Simulation summary

## Hf2TiNi2 in Immm
r²SCAN results
resistivity times mean free path along worst axis: 20.9 ×10⁻¹⁶ Ω m²

## Nb6MoIr in Amm2
r²SCAN results
resistivity times mean free path along worst axis: 11.8 ×10⁻¹⁶ Ω m²

## Zr2Au in I4/mmm
r²SCAN results
resistivity times mean free path along worst axis: 21.6 ×10⁻¹⁶ Ω m²

## NiPd6Pt2 in C2/m
r²SCAN results
resistivity times mean free path along worst axis: 10.6 ×10⁻¹⁶ Ω m²
spin polarisation of current: 21 %

## Mg5Ag3 in I4/mcm
r²SCAN results
resistivity times mean free path along worst axis: 23.9 ×10⁻¹⁶ Ω m²

## BiHfTe in R-3m
r2SCAN+rVV10 results
resistivity times mean free path along worst axis: 79.7 ×10⁻¹⁶ Ω m²

## HfZrCo in Ima2
r²SCAN results
resistivity times mean free path along worst axis: 21.0 ×10⁻¹⁶ Ω m²

## SrCa4Rh2 in Ima2
r²SCAN results
resistivity times mean free path along worst axis: 36.4 ×10⁻¹⁶ Ω m²

## Li2V6O13 in C2/m
r2SCAN+U results
resistivity times mean free path along worst axis: 878 ×10⁻¹⁶ Ω m²
spin polarisation of current: 100 %

## Ba3CaSn2O9 in P-3m1
r²SCAN results
resistivity times mean free path along worst axis: 153 ×10⁻¹⁶ Ω m²
spin polarisation of current: -100 %

## Ni4GaGe in Pmc2_1
r²SCAN results
resistivity times mean free path along worst axis: 30.0 ×10⁻¹⁶ Ω m²

## CaCuZn3 in Cmcm
r²SCAN results
resistivity times mean free path along worst axis: 15.8 ×10⁻¹⁶ Ω m²

## FeCu2 in I4/mmm
r²SCAN results
resistivity times mean free path along worst axis: 8.08 ×10⁻¹⁶ Ω m²
spin polarisation of current: 36 %

## La2CoCu in P4/mmm
r²SCAN results
resistivity times mean free path along worst axis: 18.6 ×10⁻¹⁶ Ω m²

## SmCuP2 in I4/mmm
r²SCAN results
resistivity times mean free path along worst axis: 244 ×10⁻¹⁶ Ω m²

## Ba2Sr2Mg in I4/mmm
r²SCAN results
resistivity times mean free path along worst axis: 63.2 ×10⁻¹⁶ Ω m²
spin polarisation of current: -6 %